transition-state theory on HSE06-D3(BJ)//r2SCAN+rVV10 gives the reaction Si-H* + AlCl3 → Si-AlCl2* + HCl (ligand exchange on a hydrogen-ended surface) on 2×1-reconstructed Si(100) with each dimer atom terminated by one H (A = 1.18 nm² per surface cell) (remark: not checked against measurements; the products lie above the transition state) a log10 of the rate constant of crossing the barrier in s⁻¹ (from the adsorbed state, 400 °C) of 2.8.